compound & method & remark & Allen-Feldman thermal conductivity at 300 K [W/(m K)] & thermal diffusivity at 300 K [mm²/s] \\
\hline
amorphous Ge40Se60 & r2SCAN+rVV10 & a learned potential made the glass; this method failed its lab check; its conductivities tend to be low & 0.178 & 0.129 \\
amorphous Sb43Se57 & r2SCAN+rVV10 & a learned potential made the glass; this method failed its lab check; its conductivities tend to be low & 0.195 & 0.148 \\